With RPBE on rescaled rev-vdW-DF2 geometries, we obtain for antisite silicon on the nickel sublattice of NiSi at 4.0 Å depth from the Ni/Si-terminated (111) surface (axis convention b < a < c) (remark: the same calculation in rev-vdW-DF2 missed its lab check on pure metals) a substitution energy (Si taken from solid Si, Ni returned to ferromagnetic solid Ni) of 2.27 eV.
With rev-vdW-DF2, we obtain for the reaction MoH2Cp2* → MoHCp2* + H* on Mo(110) precovered with 1.1 (Cp) per nm² (surface cell area 1.75 nm²) (remark: this method missed its lab check on clean surfaces' barriers; it may split as it lands; the barrier may be far too high, as the path may not begin at the reactant's lowest pose; only an estimate, as no saddle converged) an activation barrier from the adsorbed reactant of 0.36 eV.
Calculations on a C atom (bonded to O and 2 C; C-O 1.31 Å, C-C 1.38 to 1.49 Å) of gaseous acetylacetone (enol) (Hacac) (one molecule in free space) with HSE06 ΔSCF on r2SCAN+rVV10 geometries yield a core-level C 1s binding energy (from the vacuum level, calibrated to one measured line) of 293.01 eV and a core-level C 1s binding-energy shift (relative to C bonded to 4 H in gaseous CH4) of 2.17 eV.
Calculations on aqueous-phase [Au(OH)(H2O)3]2+ (square-planar configuration, multiplicity 1) with B3LYP-D4/C-PCM with no outer waters yield a bond length from Au to hydroxide of 1.938 Å, a shortest bond length from Au to water of 2.018 Å and a longest bond length from Au to water of 2.077 Å.
Calculations on MoO(NH)* decomposition to MoON* + H* over Mo/N-terminated β-Mo2N(001) with r2SCAN+rVV10//rev-vdW-DF2 (remark: the same calculation in rev-vdW-DF2 missed its lab check) yield an activation barrier from the adsorbed reactant of 1.69 eV.
With DD-RSH-CAM, we obtain for substitutional C on the Mo site (C_Mo) in 2H-MoSe2 a distance from the C atom to its nearest neighbour, Se (charge +1) of 1.97 Å, a displacement of the C atom from the lattice site (charge +1) of 0.90 Å, a distance from the C atom to its nearest neighbour, Se (charge 0) of 1.92 Å, a displacement of the C atom from the lattice site (charge 0) of 1.27 Å, a distance from the C atom to its nearest neighbour, Se (charge -1) of 1.97 Å and a displacement of the C atom from the lattice site (charge -1) of 0.85 Å.
Calculations on polar orthorhombic (Pca21) HfO2 with Y on 3.12% of the cation sites and Ta on 3.12% of the cation sites (zero external stress, one special quasi-random Hf30YTaO64 cell, domain-wall-free switching with interchange of the spacer and polar layers) with HSE06 on r2SCAN+rVV10 geometries (remark: another path to the same state is lower) yield a theoretical band gap (at the transition state) of 5.84 eV.
Calculations on the gas-phase dissociative ionization e⁻ + Ga(OEt) → Ga + OEt⁺ (rearranged) + 2 e⁻ with PBE0-D3(BJ)//ωB97X-D3(BJ) (remark: not checked against measurements) yield a thermochemical threshold energy at 0 K of 10.27 eV.